| crystal | case | method | remark | effective correlation energy U (charge +2) [eV] |
|---|---|---|---|---|
| an N vacancy near the interface of Si3N4 on the polar faces of Al0.25Ga0.75N | 3.3 Å into the Al0.25Ga0.75N from interface 2, the N face, (000-1), of Al0.25Ga0.75N against Si3N4, at a site bonded to 1 Al + 3 Ga | HISS | one site in one model; not converged with the cell's size; the same calculation in HSE06 missed its lab check | -0.39 |